Computed values

- Nb3SnS5Se3 [P3m1, #156], at 1 GPa: GFN1-xTB (tight binding) (remark: doubtful: it relaxed to a cell whose proportions differ from the given one's by over 8%) electronic density of states near the Fermi level (within about 0.4 eV) 0.867 states/eV per atom
- VSn2 [Fddd]: rMS-RPBEl electronic density of states near the Fermi level (within about 0.4 eV) 0.659 states/eV per atom
- Ga2SbNAs2 [P3m1], on the lattice of Ga2AlNAs2: r²SCAN+D4 electronic density of states near the Fermi level (within about 0.4 eV) 0.356 states/eV per atom
- Ta4W3Ru [C2/m]: MS-B86bl electronic density of states near the Fermi level (within about 0.4 eV) 0.484 states/eV per atom
- Ta11Cr [Cmmm, #65], +1.6% biaxial strain in the (001) plane: SCAN+rVV10 electronic density of states near the Fermi level (within about 0.4 eV) 1.244 states/eV per atom
- Ti3TaMn4 [C2/m, #12]: vdW-DF3-opt1 electronic density of states near the Fermi level (within about 0.4 eV) 1.078 states/eV per atom
- Ti3VC2P2 [P-6m2], P-6m2 order with 20% unlike pairs: TM electronic density of states near the Fermi level (within about 0.4 eV) 0.457 states/eV per atom
- Ca8Pd5AuZn2 [Fmm2, #42], Fmm2 order with 17% unlike pairs: r²SCAN+SOC electronic density of states near the Fermi level (within about 0.4 eV) 0.417 states/eV per atom